Formula & Symmetry & Theory & Formation energy [eV per atom] \\
\hline
CuFeRh & P4/nmm, No. 129 & MACE-MPA-0 (machine-learned potential) & 0.07 \\